DFT results

## ordered Ti0.5Zr0.5N (space group #166), fluorine replacing nitrogen, on 1 of 14 sublattice sites
GGA-PBE results
energy of substitution: -0.46 eV

## alpha-SnS (space group Pnma), (010) surface, 8.1 Å film
HSE06@PBE results
electron affinity χ: 3.86 eV
measured: SnS (Pnma): electron affinity = 3.65 eV (single crystal, 300 K, XPS and IPES)

## (0001)-oriented ilmenite NiTiO3 surface, 13.8 Å thick layer
GGA-PBE results
VBM depth below vacuum: 6.87 eV

## NiGa2S4 (space group P-3m1), sheet, 2 layers
vdW-DF-cx results
remark: doubtful: the smearing may have much effect on the result
average DOS within approximately ±0.2 eV of the Fermi level: 0.486 states/eV per atom
DOS spin polarization near E_F: -24.26 %
largest atomic spin magnetic moment: 0.966 μB